DFT results

AcAs in #194 | DFT-r2SCAN | mass per unit volume: 7.35 g/cm³ | atomisation energy per atom: 4.78 eV/atom
NiPdSi2(11-1) surface in #11, non-spin-polarized | DFT-r2SCAN | vacuum work function: 4.8 eV
ZrNi3Zn9 in #12 | DFT-r2SCAN | mass per unit volume: 8.06 g/cm³ | E_compound − E_competing phases: 5 meV atom⁻¹ | atomisation energy per atom: 2.79 eV/atom | density of states at the Fermi level: 0.37 per eV per atom
titania in #87 | DFT-PBEsol | calculated E_gap: 2.4 eV [experiment: TiO2 (TiO2(B)): band gap 3.0 eV (n-type)]
Rb2Li2BaNiAs2S2 in #51 | r2SCANh | ΔE_f: -1.2 eV/atom
ThNiGe in P63/mmc | DFT-r2SCAN | incompressibility: 125 GPa
MgSnBi2 in I-42d, (114) surface | r2SCAN+rVV10 | E_surf: 0.5 J/m²
LaY4Pd14 in #2 | DFT-r2SCAN | ΔE_f: -0.8 eV/atom
Tc2Fe(103) surface in #139 | RPBE | N adsorption energy (RPBE): -1.35 eV
InTi8Sn7F48 in #123 | DFT-r2SCAN | calculated E_gap: 1.0 eV
InTa6C3Se6 in #157 | DFT-r2SCAN | mass per unit volume: 9.03 g/cm³ | atomisation energy per atom: 6.28 eV/atom | density of states at the Fermi level: 0.296 per eV per atom
Cd3Zn7Al4Se15 in #1 | DFT-r2SCAN | atomic volume: 25 Å3/atom
AlW2O6 in #2 | DFT-r2SCAN | incompressibility: 270 GPa
MgGeTeO6 in #163 | r2SCAN+rVV10 | mass per unit volume: 5.53 g/cm³ | E_compound − E_competing phases: 2 meV atom⁻¹ | atomisation energy per atom: 4.69 eV/atom
Mg2VF6 in #136 | r2SCAN+U | ΔE_f: -3.6 eV/atom
CsZr3CoAs2S2 in #166 | DFT-r2SCAN | ΔE_f: -1.3 eV/atom